Computed values

* cubic Mn₃B₇O₁₃Br, parallel (FM) spin order: HSE06 calculated band gap 4.69 eV